First-principles data

According to r2SCAN meta-GGA, interstitial O near the interface of amorphous ZrO2 on amorphous Al2O3 (3.2 Å into the amorphous ZrO2 from interface 2, bonded to 2 O at charge +2, bonded to 3 Zr at charge -2) (remark: one site in one model; a metastable level in HSE06; the glass itself may hold the carrier; the defect moves or rebonds away from this site; its depth differs with its charge; the same calculation in HSE06 missed its lab check) has a transition level above valence band of amorphous ZrO2 (-1/-2) of 0.98 eV.